Simulation summary

non-crystalline SiO2 with 4.1 surface OH groups per square nanometer, (cyclopentadienyl)tris(dimethylamido)hafnium adsorbed on a full inhibitor layer of bis(dimethylamino)dimethylsilane (bound by SiMe2(NMe2)2 + H* → SiC4H12N* + C2H7N; 2.1 per nm²), less one molecule per cell,, 1.45 nm² supercell, gas pressure 10 Pa by transition-state theory on r2SCAN+rVV10 (remark: not checked against measurements; one patch of a glass that a learned potential made; the reference layer relaxed to a lower form; the slab has a lower form; with estimated vibrations) → log10 θeq of the intact molecule at 250 °C, neglecting reactions -7.7
amorphous Si3N4 with 4.3 NH2 and 4.3 NH per nm², Hf(NO3)4 adsorbed on a full inhibitor layer of acetylacetone (enol) (bound by Hacac + NH2* → C5H7O2* + NH3; 3.4 per nm²), less one molecule per cell,, 1.16 nm² cell, gas at 10 Pa by transition-state theory on optB88-vdW//r2SCAN+rVV10 (remark: not checked against measurements; one patch of a glass that a learned potential made; the slab has a lower form; with estimated vibrations) → log10 θeq of the intact molecule at 250 °C, neglecting reactions -0.2